Computed values

Crystal; System; Functional; Remark; Mean energy of the second-lowest majority-spin Ti d level in the conduction band (above the valence band edge) [eV]; Bottom of the second-lowest majority-spin Ti d level in the conduction band (above the valence band edge) [eV]; Top of the second-lowest majority-spin Ti d level in the conduction band (above the valence band edge) [eV]; Filling of the second-lowest majority-spin Ti d level in the conduction band [%]; Share on Ti of the second-lowest majority-spin Ti d level in the conduction band [%]
InGaZnO4 in the R3m structure with 11.1% Ti occupancy of the Zn positions (dopant density 1.4×10²¹ cm⁻³); Ga and Zn on separate crystal planes, periodically arranged neutral dopants, cell fixed to the undoped r2SCAN one, spin-orbit interaction omitted; LAK on r2SCAN geometries; not checked against measurements; 4.33; 4.26; 4.38; 0.0; 68
Ti-doped β-Ga2O3 (C2/m, 8.33% of Ga sites substituted, 3.2×10²¹ cm⁻³); periodic supercell, dopant charge state q = 0, site next to 6 O, undoped r2SCAN cell parameters, SOC not included; TASK on r2SCAN geometries; not checked against measurements; 7.10; 6.16; 7.87; 0.0; 55